Simulation summary

Calculations on interstitial H (charge 0; as H on metal; nearest metals Zn at 1.7 Å, Zn at 1.9 Å, In at 2.7 Å, Ga at 2.9 Å and Ga at 3.1 Å) in amorphous InGaZnO4 (cooled at 270 K/ps) with HSE06 on r2SCAN geometries (remark: not checked against measurements; a learned potential made the glass; the structure isn't a minimum in HSE06; this form is never the stable one in HSE06) yield a standard deviation of the whole ESR pattern from In, Ga and H hyperfine splittings of 15.8 mT, a standard deviation of the whole ESR pattern from In, Ga and H hyperfine splittings (without the nucleus that adds most) of 7.6 mT and a participation ratio of the spin (as a share of a cell of about 170 atoms) of 0.051.